{"compound": "the gas-phase dissociation HfCl(NH2)2 → Hf(NH2)2 + Cl", "method": "CCSD(T)//ωB97X-D3(BJ)", "remark": "not checked against measurements; the spin-orbit correction may lower a closed shell slightly too much", "bond dissociation energy at 0 K [eV]": 5.06}
{"compound": "fluorite-type PtIn2", "system": "geometry optimized at the r²SCAN level", "method": "LAK + Boltzmann transport with a constant mean free path", "remark": "not checked against measurements", "transverse orbital magnetoresistance Δρ/ρ at Bλ = 100 T nm (averaged over three axes) [%]": 0.37, "transverse orbital magnetoresistance Δρ/ρ at Bλ = 1000 T nm (averaged over three axes) [%]": 16, "orbital contribution to the longitudinal magnetoresistance at Bλ = 100 T nm, averaged over x, y and z [%]": 0.25, "orbital contribution to the longitudinal magnetoresistance at Bλ = 1000 T nm, averaged over x, y and z [%]": 10}
{"compound": "gaseous MoBr2(CO)4", "system": "name: dibromotetracarbonylmolybdenum", "method": "ωB97M-V//ωB97X-D3(BJ)", "energy change on structural relaxation of the cation after vertical ionization [eV]": -0.24, "anion relaxation energy (E_relaxed − E_neutral geometry) [eV]": -0.69}
{"compound": "β-Si3N4", "space_group": "P63/m", "system": "Rh_Si, lowest-energy structure taken separately for each charge", "method": "DD-r2SCAN", "remark": "not checked against measurements", "relaxation volume in charge state -1 with the Fermi level at the valence band maximum [Å^3]": 8.8, "V_rel (q = -1, EF = CBM) [Å^3]": 6.6}